Cu₂O₆RuW in P1, #1; r2SCAN; net moment: 0.00 μB/atom
GaLaO₆SrTc in P-43m, #215; HSE06; energy of formation: -2.49 eV/atom
Co₃F₁₀ in P1, #1; r2SCAN+U (remark: the magnetic order is undecided); largest atomic moment: 3.27 μB; magnetisation: 0.07 T; size of the spin polarisation at Fermi level: 100 %; lead of parallel spins over the best other order: -43 meV per magnetic atom
Ge₆RuV₂ in C222, #21; r2SCAN; bulk modulus: 155 GPa
Ge₂MnRe in P2₁, #4; r2SCAN; density: 10.94 g/cm³; energy above competing phases: 46 meV/atom; cohesive energy: 4.66 eV/atom; states at Fermi level: 0.38 per eV per atom
In₂Sn₅V₃ in P-1, #2; r2SCAN; density: 7.40 g/cm³; energy above competing phases: 32 meV/atom; cohesive energy: 3.57 eV/atom; states at Fermi level: 0.41 per eV per atom
Ba₃O₅Ru in C2/m, #12; r2SCAN (remark: the magnetic order is undecided); largest atomic moment: 1.15 μB; magnetisation: 0.16 T; size of the spin polarisation at Fermi level: 100 %; lead of parallel spins over the best other order: 0.0 meV per magnetic atom
Sr2RhO5 in P21/c; r2SCAN; largest atomic moment: 1.16 μB; magnetisation: 0.00 T; lead of parallel spins over the best other order: -6 meV per magnetic atom
MnCuP in P-62m; r2SCAN; volume: 13.5 Å³/atom
Cu2FeGaRh2O7 in R3m; r2SCAN+U (remark: the magnetic order is undecided); largest atomic moment: 3.62 μB; magnetisation: 0.00 T
Hf₂KO₁₂V₃ in R-3c, #167; r2SCAN+rVV10; net moment: 0.00 μB/atom
FRhSe₃Sr₂ in P2₁/c, #14; r2SCAN; volume: 23.7 Å³/atom
Ba₂Ge₁₈Ir₁₈K₃Na₃Sr₄ in Cmm2, #35; r2SCAN; energy of formation: -0.57 eV/atom
AlCaCo₂Si₂ in Cmmm, #65; r2SCAN; energy of formation: -0.36 eV/atom
Cu₂O₆Se in P-1, #2; r2SCAN+rVV10; energy of formation: -0.64 eV/atom
Al₂GeSiTe₆ in P1, #1; r2SCAN+rVV10; density: 4.51 g/cm³; energy above competing phases: 59 meV/atom; cohesive energy: 3.39 eV/atom